AM05 run on Cd3Al3Sb2AsSe3 (Cm) (remark: doubtful: it includes the strain energy of another functional's geometry) finished: energy of mixing ΔE_mix (reference states: CdAlAsSe and CdAlSbSe, both in space group R3m) = -0.286 meV/atom